r²SCAN+rVV10 on rev-vdW-DF2 geometries gives an ordered monolayer of the phosphonic acid C11H25O3P (R-PO(OH)2 → RPO3H* + ½ H2, R = undecyl) on bare Ru(0001) (remark: not checked against measurements; a small difference, which magnifies errors) a reaction energy ΔE_r per molecule inserted into the monolayer (from 3.17 to 3.97 molecules/nm², negative if downhill) of -3.5 eV and a reaction energy ΔE_r per molecule inserted into the monolayer (from 3.97 to 4.54 molecules/nm², negative if downhill) of -4.0 eV.

rev-vdW-DF2 predicts that an ordered monolayer of the sulfonic acid C12H26O3S (R-SO3H → RSO3* + H*, R = dodecyl, H* on a surface anion) on bare monoclinic HfO2(001) (remark: not checked against measurements; a small difference, which magnifies errors; at one density or more, includes a rearrangement of the surface) has a reaction energy ΔE_r per molecule inserted into the monolayer (from 2.53 to 3.79 molecules/nm², negative if downhill) of -3.7 eV.

rev-vdW-DF2//r²SCAN+rVV10 gives an inhibitor layer of bis(dimethylamino)dimethylsilane (bound by SiMe2(NMe2)2 → SiC6H17N2* + ½ H2) on bare (111) face of copper (lateral cell area: 1.48 nm²) (remark: r2SCAN+rVV10 missed its lab check on layers' densities and losses; this layer may not form) a differential reaction energy per molecule between coverages of 0 and 0.7 nm⁻² of 0.03 eV and a differential reaction energy per molecule between coverages of 0.7 and 1.3 nm⁻² of 0.14 eV.

BEEF-vdW on rev-vdW-DF2 geometries gives an ordered monolayer of the thiol C12H23F3S (R-SH → RS* + ½ H2, R = 12,12,12-trifluorododecyl) on bare W(110) (remark: not checked against measurements; a small difference, which magnifies errors) a reaction energy ΔE_r per molecule inserted into the monolayer (from 3.54 to 4.04 molecules/nm², negative if downhill) of -2.7 eV and a reaction energy ΔE_r per molecule inserted into the monolayer (from 4.04 to 4.72 molecules/nm², negative if downhill) of -2.2 eV.

RPBE//r²SCAN+rVV10 predicts that an inhibitor layer of hexamethyldisilazane (bound by SiMe3(NHSiMe3) → SiC3H10N* + SiC3H9*) on bare (110) face of molybdenum (lateral cell area: 1.54 nm²) (remark: r2SCAN+rVV10 missed its lab check on layers' densities and losses) has a differential reaction energy per molecule between coverages of 0 and 0.7 nm⁻² of -0.23 eV, a differential reaction energy per molecule between coverages of 0.7 and 1.3 nm⁻² of 0.05 eV and a differential reaction energy per molecule between coverages of 1.3 and 2 nm⁻² of 5.04 eV.

optB88-vdW//r²SCAN+rVV10 gives an inhibitor layer of pyrrole (bound by pyrrole → C4H4N* + ½ H2) on bare TiN(100) (1.78 nm² cell) (remark: r2SCAN+rVV10 missed its lab check on layers' densities and losses) a differential reaction energy per molecule between coverages of 3.9 and 4.5 nm⁻² of -0.18 eV.

rev-vdW-DF2//r²SCAN+rVV10 gives an inhibitor layer of acetic acid (bound by AcOH + OH* → C2H3O2* + H2O) on amorphous Al2O3 with 7.2 OH per nm² (1.11 nm² cell) (remark: r2SCAN+rVV10 missed its lab check on layers' densities and losses; one patch of a glass that a learned potential made; the full layer is unfavourable at 200 °C and 100 Pa; the slab has a lower form) a differential reaction energy per molecule between coverages of 4.5 and 5.4 nm⁻² of 0.08 eV and a differential reaction energy per molecule between coverages of 5.4 and 6.3 nm⁻² of 0.50 eV.

optB88-vdW on rev-vdW-DF2 geometries gives an ordered monolayer of the thiol C12H23F3S (R-SH → RS* + H*, R = 12,12,12-trifluorododecyl, H* on a surface anion) on clean monoclinic WO₃(001) (remark: not checked against measurements; a small difference, which magnifies errors; at one density or more, protons moved, so the layer isn't quite the equation's product) a reaction energy ΔE_r per molecule inserted into the monolayer (from 1.84 to 3.69 molecules/nm², negative if downhill) of -2.4 eV.

rev-vdW-DF2//r²SCAN+rVV10 predicts that an inhibitor layer of pyridine (bound by pyridine → C5H4N* + H*) on clean TiSi₂(001) with the C54 structure (lateral cell area: 1.57 nm²) (remark: r2SCAN+rVV10 missed its lab check on layers' densities and losses; the slab has a lower form) has a differential reaction energy per molecule between coverages of 3.8 and 4.5 nm⁻² of 0.30 eV.

ωB97M-V//r²SCAN+rVV10 predicts that an inhibitor layer of butanal (bound by butanal → C4H8O*, opening a bond of the surface) on NH₂/NH-terminated amorphous Si₃N₄ (4.3 NH₂/nm², 4.3 NH/nm²) (lateral cell area: 1.16 nm²) (remark: r2SCAN+rVV10 missed its lab check on layers' densities and losses; one more molecule would fit; one patch of a glass that a learned potential made; the slab has a lower form; this layer may not form) has a differential reaction energy per molecule between coverages of 0 and 0.9 nm⁻² of -1.63 eV and a differential reaction energy per molecule between coverages of 0.9 and 1.7 nm⁻² of -1.06 eV.

BEEF-vdW on rev-vdW-DF2 geometries predicts that an ordered monolayer of the silanetriol C11H26O3Si (O-H* + R-Si(OH)3 → O-Si(OH)2R* + H2O, R = undecyl) on OH-terminated α-cristobalite SiO₂(101) (single silanols, 4.9 nm⁻²) (remark: not checked against measurements; the silanes aren't cross-linked; a small difference, which magnifies errors) has a reaction energy ΔE_r per molecule inserted into the monolayer (from 2.45 to 4.90 molecules/nm², negative if downhill) of -1.0 eV.

BEEF-vdW on rev-vdW-DF2 geometries gives an ordered monolayer of the alkyne C20H38 (R-C≡CH → RCC* + ½ H2, R = octadecyl) on Au(111) (clean surface) (remark: not checked against measurements; without the herringbone reconstruction; a small difference, which magnifies errors) a reaction energy ΔE_r per molecule inserted into the monolayer (from 3.92 to 4.58 molecules/nm², negative if downhill) of -1.3 eV and a reaction energy ΔE_r per molecule inserted into the monolayer (from 4.58 to 5.49 molecules/nm², negative if downhill) of -0.5 eV.

rev-vdW-DF2//r²SCAN+rVV10 predicts that an inhibitor layer of butylphosphonic acid (bound by BuPO3H2 + OH* → PC4H10O3* + H2O) on Cu₂O(100) slab with 5.6 bridge-bonded OH per nm² (native Cu oxide model) (lateral cell area: 1.43 nm²) (remark: r2SCAN+rVV10 missed its lab check on layers' densities and losses) has a differential reaction energy per molecule between coverages of 4.2 and 4.9 nm⁻² of 0.14 eV and a differential reaction energy per molecule between coverages of 4.9 and 5.6 nm⁻² of -0.82 eV.